Calculated properties

Q: What does HISS give for Al3Ni2Rh (P4/mmm)?
A: The density of states within about 0.2 eV of the Fermi level is 0.254 states/eV per atom.

Q: What does HISS give for a neutral vacant copper site (Va_Cu) (next to 5 Al, 2 Cu and 3 Pt) in Al4Cu3Pt2 (P2/m) (36 atoms per supercell)?
A: The density of states within about 0.4 eV of the Fermi level is 0.283 states/eV per atom.

Task: estimate the r²SCAN+SOC result for a (001)-oriented Cu2Au4Ba3 surface (C2/m) (d_slab = 8.7 Å).
Answer: work function 2.86 eV

Task: estimate the HSE06 result for a (100)-oriented B2NP surface (Pmn2_1) (d_slab = 10.0 Å).
Answer: calculated smallest direct gap 2.629 eV